r²SCAN+rVV10 run on methylated amorphous SiO2 (a model of SiOCH), with 2.8 Si-CH3 and 1.4 OH per nm², (ethylcyclopentadienyl)(pyrrolyl)ruthenium adsorbed on a full inhibitor layer of bis(dimethylamino)dimethylsilane (bound by SiMe2(NMe2)2 + H* → SiC4H12N* + C2H7N; 0.7 per nm²), 1.45 nm² cell (remark: not checked against measurements; one patch of a glass that a learned potential made; the slab may have a lower form) finished: non-dissociative adsorption energy (negative if bound) = -0.70 eV
LAK on r²SCAN geometries run on a-InGaZnO4 at a low density of 5.24 g/cm³, O atom (bonded to 2 In and 2 Zn; 3.26 Å from the defect) at interstitial H (charge -1; as a hydroxyl; nearest metals Zn at 2.7 Å, In at 2.8 Å, Ga at 2.8 Å, In at 3.0 Å and Zn at 3.1 Å) (remark: such values missed their lab check; a learned potential made the glass; metals trap two of the electrons, and in HSE06 such forms are almost never as stable as charge +1; includes a lasting rearrangement of the glass) finished: ¹⁷O C_Q = 1.28 MHz